Computed values

Compound & Symmetry & Functional & Result \\
\hline
Sn5InLa2 & Pbam & r2SCAN & reflectivity at 450 nm 66 %; reflectivity at 550 nm 71 %; reflectivity at 633 nm 72 %; reflectivity at 650 nm 72 % \\
K2UTiN4 & P2/m & r2SCAN & energy separation between the two highest valence bands 0.72 eV \\
Bi4Hf & P4/mcc & r2SCAN+rVV10 & theoretical energy gap 0.00 eV \\
BaSr2OsO8 & P2/m & r2SCAN & Bader volume averaged over Ba sites 23.0 Å³; Bader volume averaged over Sr sites 15.5 Å³; Bader volume averaged over Os sites 8.7 Å³; Bader volume averaged over O sites 12.9 Å³ \\
MoAg3I2Br6 & C2/m & HSE06 & theoretical energy gap 0.00 eV \\
NbK2Br2Cl4 & C2/m & r2SCAN+rVV10 & Bader volume averaged over K sites 21.9 Å³; Bader volume averaged over Nb sites 12.3 Å³; Bader volume averaged over Br sites 36.1 Å³; Bader volume averaged over Cl sites 31.0 Å³ \\
Pt6RhMn & Fm-3m & r2SCAN & elastic constant C11 341 GPa; elastic constant C12 205 GPa; elastic constant C44 106 GPa \\
SnZr2P & R3m & r2SCAN & Zr 4d contribution to N(EF) in states per eV per Zr atom 0.70; Sn 5s contribution to N(EF) in states per eV per Sn atom 0.009; Sn 5p contribution to N(EF) in states per eV per Sn atom 0.31; P 3p contribution to N(EF) in states per eV per P atom 0.041 \\